Calculated properties

Within transition-state theory on ωB97M-V//r2SCAN+rVV10, the reaction O-Hf(NEtMe)3* + glycol → O-Hf(NEtMe)2(OCH2CH2OH)* + HNEtMe (co-reactant's ligand exchange; following O-H* + Hf(NEtMe)4 → O-Hf(NEtMe)3* + HNEtMe; the grafted Hf is bonded to one O and one OH of the surface) on alpha-cristobalite SiO<sub>2</sub> (101) surface, single silanol coverage 4.9 /nm² (in-plane supercell area 1.63 nm²) (remark: r2SCAN+rVV10 missed its lab check on barriers) is found to have a log10 of the rate constant of crossing the barrier in s⁻¹ (from the adsorbed state, 100 °C) of 10.5, a log10 of the rate constant of crossing the barrier in s⁻¹ (from the adsorbed state, 200 °C) of 10.9, a log10 of the rate constant of crossing the barrier in s⁻¹ (from the adsorbed state, 300 °C) of 11.2 and a log10 of the rate constant of crossing the barrier in s⁻¹ (from the adsorbed state, 400 °C) of 11.4. Within transition-state theory on ωB97M-V//r2SCAN+rVV10, the etch step (*Si)3SiF + HF(g) + H2O(g) → (*Si)2SiF2 + *SiH + H2O(g) (HF breaking the Si-Si back bond, with H2O as the proton's relay) on Si(111):H with one H per top Si (1.15 nm² slab cell) (remark: r2SCAN+rVV10 missed its lab check on barriers; a lower path may exist; other bonds change too) is found to have a log10 of the rate constant of crossing the barrier in s⁻¹ (from the adsorbed state, 25 °C) of -23.4, a log10 of the rate constant of crossing the barrier in s⁻¹ (from the adsorbed state, 250 °C) of -8.6 and a log10 of the rate constant of crossing the barrier in s⁻¹ (from the adsorbed state, 600 °C) of -0.7.